Calculations on tetragonal La2Pd3AgP4 (No. 115) with PET-MAD-S 1.6 (machine-learned potential) yield an arithmetic mean of the Voigt and Reuss shear moduli of 31.20 GPa, a VRH Young's modulus of 85.30 GPa, a second-order elastic constant C11 of 155.0 GPa, a second-order elastic constant C12 of 84.38 GPa, a second-order elastic constant C13 of 84.11 GPa and a second-order elastic constant C33 of 146.5 GPa.
With DFT (LDA), we obtain for a neutral chlorine vacancy (V_Cl) (site 1 of 2) in rhombohedral KNaSn2Cl6 (No. 146) (supercell of 30 atoms) a calculated maximum gap around the Fermi energy of 1.992 eV and a calculated energy of the lowest unoccupied state relative to the highest occupied state of 0.495 eV.
With DFT-r2SCAN, we obtain for the (110) surface of ScNbCo2Sb2 (Pmn21) (11.3 Å film) a VBM depth below vacuum of 3.91 eV.
With DFT-HSE06, we obtain for monoclinic Ba2Ta2O7 (No. 12) a calculated maximum gap around the Fermi energy of 5.727 eV and a calculated energy of the lowest unoccupied state relative to the highest occupied state of 5.727 eV.
With SevenNet-0 (machine-learned potential), we obtain for the (100) facet of tetragonal Zr4TaC4 (No. 87) (3.6-Å-thick slab) a surface formation energy of 2.26 J m-2.
Calculations on a beryllium-for-iron substitution (Be_Fe) in cubic Fe3Ge (No. 221) (1 out of 24) with DFT-HSE06 (remark: doubtful) yield a net spin magnetisation per cell of 65.04 Bohr magnetons.
With r2SCAN+SOC, we obtain for neutral interstitial hydrogen (H_i) in orthorhombic Sc2IrPt (No. 65) (supercell size: 32 atoms, reference: pure elements) (remark: doubtful: it includes the strain energy of another functional's geometry) a formation enthalpy of -0.04 eV.
With DFT-HSE06, we obtain for the (10-10) surface of Mg3RhCu2 (P-3m1) (3.8 Å film) a calculated energy gap of 0.00 eV.
With DFT-r2SCAN, we obtain for a neutral C interstitial in Fe3ZnAl4 (P4/mmm) (32-atom cell, from the pure elements) (remark: doubtful) a formation enthalpy of -0.69 eV.
With AM05, we obtain for the (100) facet of orthorhombic Sr3SeTe2 (No. 71) (9.1-Å-thick slab) an electron affinity χ of 1.81 eV.
With DFT-HSE06, we obtain for a phosphorus-for-tellurium substitution (P_Te) in rock-salt GaTe (1 out of 16) a density of states within about 0.4 eV of the Fermi energy of 0.335 states/eV per atom.
Calculations on the (100) surface of Cs2MnF2Cl4 (I4/mmm) (3.4 Å film) with PET-OMat-S (machine-learned potential) yield a surface formation energy of 0.11 J m-2.
With DFT-r2SCAN, we obtain for a slab model of the (111) surface of Cu3Sn (t ≈ 9 Å, outermost Sn atoms replaced with In) (remark: doubtful) a workfunction of 4.54 eV.
With DFT-HSE06, we obtain for monoclinic ScO2 (No. 12) a calculated energy gap of 5.33 eV.
With revTPSS, we obtain for pyrite-type IrS2 a density of states within about 0.4 eV of the Fermi energy of 0.667 states/eV per atom.
Calculations on the (010) facet of monoclinic PbSnS2 (No. 12) (6.2-Å-thick slab) with DFT (LDA) (remark: doubtful: it includes the strain energy of another functional's geometry) yield a surface formation energy of 0.62 J m-2.
With DFT-PBEsol, we obtain for a neutral zirconium vacancy (V_Zr) (12-fold site) in tetragonal Zr4MoIn3 (No. 123) (supercell size: 32 atoms, reference: pure elements) a formation enthalpy of 1.16 eV.
Calculations on a slab model of the (010) surface of VNi2Ge (ca. 8 Å thick, in the ordered crystal's own setting, outermost Ni sites occupied by Co) with DFT-PBEsol yield a ⟨d_NN⟩ of 2.346 angstrom, a thickness excluding van der Waals radii of 6.111 angstrom and a d_NN between a substituted site and the rest of the film of 2.243 angstrom.
Calculations on the (010) facet of monoclinic ZnInGeAs3 (No. 8) (6.1-Å-thick slab) with r2SCAN+D3(BJ)-ATM yield a surface formation energy of 0.76 J m-2.
Calculations on a neutral scandium vacancy (V_Sc) (next to 4 Au and 4 Pt) in orthorhombic Sc4PtAu3 (No. 47) (supercell size: 32 atoms, reference: pure elements) with SevenNet-0 (machine-learned potential) yield a formation enthalpy of 0.93 eV.
With MACE-MPA-0 (machine-learned potential), we obtain for a neutral zinc vacancy (V_Zn) (next to 4 Al and 8 Zn) in tetragonal Zn3Al (No. 123) (Al-rich case, periodic cell with 32 atoms) a formation enthalpy of 0.27 eV.
Calculations on a silicon-for-aluminum substitution (Si_Al) in orthorhombic Ru3Al2B2 (No. 65) (1 out of 10) with DFT-r2SCAN yield an a of 3.025 angstrom, a length of lattice vector b of 17.61 angstrom, a unit-cell parameter c of 2.911 angstrom, an average distance from the impurity site to the 14 nearest atoms of 2.706 angstrom and a lattice volume change on a per-atom basis of -0.451 %.
With r2SCAN+D3(BJ)-ATM, we obtain for the (11-20) facet of rhombohedral Cd3Hg2SeTe4 (No. 160) (4.5-Å-thick slab) a surface formation energy of 0.27 J m-2.
With DFT-PBEsol, we obtain for the (11-20) surface of CsSnSb (P63mc) (4.5 Å film) a VBM depth below vacuum of 2.93 eV.